{"formula": "Mg-doped GaAs (F-43m, 6.25% of Ga sites substituted, 1.4×10²¹ cm⁻³)", "case": "periodic dopants in charge state q = 0, undoped lattice parameters from r2SCAN, w/o SOC", "xc": "r²SCAN", "remark": "not checked against measurements", "Fermi level below the valence band edge (undoped host with as many holes in jellium) [eV]": 0.346}
{"formula": "WSe2 (2H polytype, P63/mmc) containing 3.2×10²⁰ As atoms per cm³ on 1% of its Se lattice sites", "case": "neutral dopants periodically arranged in the layered bulk, cell fixed to the undoped r2SCAN+rVV10 one, spin-orbit interaction omitted", "xc": "LAK on r²SCAN+rVV10 geometries", "remark": "not checked against measurements; the sampled k-points may miss some valleys", "Fermi level below the valence band edge (undoped host with as many holes in jellium) [eV]": 0.207}